First-principles data

| crystal | space group | system | theory | result |
|---|---|---|---|---|
| NiP4O11 | P21/c | (10-1) surface, ending in half a plane of O over half a plane of O, PO, P, PO, half a plane of O, 2 O, half a plane of O, 2 O, O, P, Ni, Ni, P, O, 2 O, 2 O, 2 O, 2 O, PO, P, PO, PO, P, PO, 2 O, 2 O, 2 O and 2 O | r2SCAN+U | shift of the outer O atoms toward the vacuum, relative to the slab midplane 0.03 Å |
| NiMnSe$_2$ (nickel manganese selenide) | P-3m1, no. 164 | (10-10) face, Se termination above NiMn | DFT-r2SCAN | shift of the outer Se atoms toward the vacuum, relative to the slab midplane -0.02 Å |
| Sr$_3$IrO$_6$ (strontium iridium oxide) | P2$_1$/c, no. 14 | (010) face, O termination above O and SrO | DFT-r2SCAN | shift of the outer O atoms toward the vacuum, relative to the slab midplane -0.45 Å |
| InSbSe$_2$ (0001) surface | R-3m, no. 166 | a half layer of In termination above Se | r2SCAN+rVV10 | shift of the outer In atoms toward the vacuum, relative to the slab midplane -0.05 Å |
| CdSb$_2$ (cadmium antimonide) | Pna2$_1$, no. 33 | (010) face, Cd termination above Sb and Sb | r2SCAN+rVV10 | shift of the outer Cd atoms toward the vacuum, relative to the slab midplane -1.02 Å |
| hcp magnesium metal (0001) surface | - | Mg termination above Mg | DFT-r2SCAN | shift of the outer Mg atoms toward the vacuum, relative to the slab midplane 0.01 Å |
| CaO$_8$P$_2$Sr$_2$ (01-15) surface | R-3m, no. 166 | O termination above 2 O | DFT-r2SCAN | shift of the outer O atoms toward the vacuum, relative to the slab midplane 0.14 Å |
| dimolybdenum carbide (Mo$_2$C) | Pbcn, no. 60 | (111) face, Mo termination above Mo, Mo and 2 C | DFT-r2SCAN | shift of the outer Mo atoms toward the vacuum, relative to the slab midplane -0.24 Å |